DFT results

IrPt$_2$Cu$_3$ [P3m1]
functional: PBE
volume: 13.9 Å^3/atom

TiNbRu$_4$Al$_2$ [P4/mmm], (2+2) SL
functional: revPBE
remark: doubtful: the k-mesh, or the interpolation on it, may be too coarse
electronic DOS in a window of about ±0.4 eV centered on the Fermi energy: 0.441 states/eV per atom

Pb$_2$GeSi [P$\bar{4}$m2]
functional: SCAN
remark: doubtful: it includes the strain energy of another functional's geometry
ΔH$_f$: 0.34 eV/atom

Zn$_4$S$_2$TeSe [P$\bar{4}$m2], (1+1) SL
functional: PET-OMat-S (machine-learned potential)
Hill shear modulus: 27.19 GPa
Hill-averaged Young's modulus: 70.31 GPa
elastic constant C$_{11}$: 103.0 GPa
elastic constant C$_{12}$: 22.92 GPa
elastic constant C$_{13}$: 44.87 GPa
elastic constant C$_{33}$: 78.31 GPa

Al$_2$Ga$_2$P$_3$As [Amm2], (1+1) SL
functional: AM05
hole eff. mass (directional harmonic avg.): 0.238 mₑ

NbSSe, 2D slab, bilayer, 0° twist, Se atop Nb
functional: LDA
electronic DOS in a window of about ±0.2 eV centered on the Fermi energy: 0.874 states/eV per atom

CoI2, sheet, two layers, parallel, I over a deeper I
functional: HSE06
largest local magnetic moment (spin contribution): 1.335 Bohr magnetons

PrSbTe [P4/nmm]
functional: PBEsol
calculated energy gap: 0.00 eV